First-principles data

With DFT-r2SCAN, we obtain for an O atom (bonded to 1 Ga and 2 Zn; to 2 Ga and 1 Zn without the defect; 3.17 Å from the defect) at interstitial H (charge +1; as a hydroxyl; nearest metals In at 2.6 Å, Zn at 2.6 Å, Ga at 2.7 Å, In at 2.8 Å and Zn at 2.8 Å) in amorphous InGaZnO4 of low density (5.24 g/cm³) (remark: such values missed their lab check; a learned potential made the glass) a quadrupole coupling C_Q of ¹⁷O of 4.48 MHz and a field-gradient asymmetry η of 0.87.